First-principles data

Calculations on methoxo(methyl)bis(methylcyclopentadienyl)hafnium adsorbed on α-cristobalite SiO2(101) with a surface NH2 density of 4.9 nm⁻² (supercell area 1.63 nm², p_gas = 10 Pa) with transition-state theory on ωB97M-V//r2SCAN+rVV10 (remark: not checked against measurements; the slab has a lower form; the surface is metastable, as it has a lower form) yield a log10 of the equilibrium fractional coverage by the intact molecule, ignoring reactions (250 °C) of -5.5.
Calculations on bis(hexafluoroacetylacetonato)copper adsorbed on a full inhibitor layer of butanethiol (bound by BuSH → C4H9S* + ½ H2; 6.1 per nm²) on bare Cu(111) slab (supercell area 1.48 nm², p_gas = 10 Pa) with transition-state theory on optB88-vdW//r2SCAN+rVV10 (remark: not checked against measurements; with estimated vibrations) yield a log10 of the equilibrium fractional coverage by the intact molecule, ignoring reactions (250 °C) of -1.4.
With transition-state theory on optB88-vdW//r2SCAN+rVV10, we obtain for MoCl5 adsorbed on a full inhibitor layer of bis(dimethylamino)dimethylsilane (bound by SiMe2(NMe2)2 + H* → SiC4H12N* + C2H7N; 2.0 per nm²) on β-Si3N4(0001) with 6.0 OH/nm² and 6.0 NH/nm² (supercell area 1.50 nm², p_gas = 10 Pa) (remark: not checked against measurements; the slab has a lower form; with estimated vibrations) a log10 of the equilibrium fractional coverage by the intact molecule, ignoring reactions (400 °C) of -7.7.
Calculations on MoF6 adsorbed on a full inhibitor layer of ethanol (bound by EtOH → C2H5O* + ½ H2; 6.7 per nm²), less one molecule per cell, on bare W(110) slab (supercell area 1.48 nm², p_gas = 10 Pa) with transition-state theory on optB88-vdW//r2SCAN+rVV10 (remark: not checked against measurements; each molecule is taken to wait as the bound ion; the adsorbed precursor is ionized, so this holds only at about one per cell; the reference layer relaxed to a lower form; with estimated vibrations) yield a log10 of the equilibrium fractional coverage by the intact molecule, ignoring reactions (400 °C) of 0.0.
Calculations on Mo(CO)6 adsorbed on a full inhibitor layer of butylamine (bound by BuNH2 → C4H10N* + ½ H2; 5.6 per nm²) on clean TiN (100) facet (supercell area 1.78 nm², p_gas = 10 Pa) with transition-state theory on rev-vdW-DF2//r2SCAN+rVV10 (remark: not checked against measurements; its electronic state is in doubt; with estimated vibrations) yield a log10 of the equilibrium fractional coverage by the intact molecule, ignoring reactions (250 °C) of -10.9.
Calculations on MoCl5 adsorbed on a full inhibitor layer of aniline (bound by aniline + OH* → C6H6N* + H2O; 3.3 per nm²), less one molecule per cell, on hexagonal La2O3(0001) surface with a hydroxyl density of 10.0 OH/nm² (supercell area 1.20 nm², p_gas = 10 Pa) with transition-state theory on optB88-vdW//r2SCAN+rVV10 (remark: not checked against measurements; the adsorbed precursor is ionized, so this holds only at about one per cell; the slab has a lower form; the surface has many forms, and lower ones may exist; with estimated vibrations) yield a log10 of the equilibrium fractional coverage by the intact molecule, ignoring reactions (400 °C) of -2.8.
With transition-state theory on HSE06-D3(BJ)//r2SCAN+rVV10, we obtain for ZrCl4 adsorbed on a full inhibitor layer of butanethiol (bound by BuSH + OH* → C4H9S* + H2O; 3.3 per nm²) on amorphous HfO2 with 6.7 OH per nm² (1.19 nm² cell, gas at 10 Pa) (remark: not checked against measurements; one patch of a glass that a learned potential made; with estimated vibrations) a log10 of the equilibrium fractional coverage by the intact molecule, ignoring reactions (250 °C) of 0.0.
With transition-state theory on r2SCAN+rVV10, we obtain for aniline adsorbed on unpassivated (111)-oriented CoSi2 with a terminal Si-Co-Si trilayer (supercell area 1.10 nm², p_gas = 10 Pa) (remark: not checked against measurements) a log10 of the equilibrium fractional coverage by the intact molecule, ignoring reactions (250 °C) of -2.2.
With transition-state theory on r2SCAN+rVV10, we obtain for H2 adsorbed on a full inhibitor layer of 1,3-dimethylimidazol-2-ylidene (bound by IMe → C5H7N2* + ½ H2; 3.8 per nm²) on bare Ru(0001) (1.57 nm² cell, gas at 10 Pa) (remark: this method missed its lab check on layers' densities and losses) a log10 of the equilibrium fractional coverage by the intact molecule, ignoring reactions (250 °C) of -7.4.
Calculations on H2 adsorbed on amorphous TiO2 with 4.1 OH per nm², carrying the product of O-H* + Mo(NMe2)4 → O-Mo(NMe2)3* + HNMe2 (1.46 nm² cell, gas at 10 Pa) with transition-state theory on optB88-vdW//r2SCAN+rVV10 (remark: not checked against measurements; one patch of a glass that a learned potential made; the precursor's own reaction is doubtful) yield a log10 of the equilibrium fractional coverage by the intact molecule, ignoring reactions (250 °C) of -7.4.
Calculations on tricarbonyl(trimethylenemethane)ruthenium adsorbed on a full inhibitor layer of (dimethylamino)trimethylsilane (bound by SiMe3(NMe2) + H* → SiC3H9* + C2H7N; 3.3 per nm²) on Si0.5Ge0.5(100) with Si–Ge dimers each carrying OH on the Si and H on the Ge, the OH alternating sides along the row (supercell area 1.22 nm², p_gas = 10 Pa) with transition-state theory on HSE06-D3(BJ)//r2SCAN+rVV10 (remark: not checked against measurements; one random arrangement of the alloy; with estimated vibrations) yield a log10 of the equilibrium fractional coverage by the intact molecule, ignoring reactions (250 °C) of -9.9.
Calculations on bis(ethylcyclopentadienyl)ruthenium adsorbed on a full inhibitor layer of ethanol (bound by EtOH + OH* → C2H5O* + H2O; 3.4 per nm²), less one molecule per cell, on Mo native oxide, modeled as a-MoO3 with 4.1 OH/nm² (supercell area 1.46 nm², p_gas = 10 Pa) with transition-state theory on HSE06-D3(BJ)//r2SCAN+rVV10 (remark: not checked against measurements; one patch of a glass that a learned potential made; the adsorbed precursor is ionized, so this holds only at about one per cell; with estimated vibrations) yield a log10 of the equilibrium fractional coverage by the intact molecule, ignoring reactions (250 °C) of -2.8.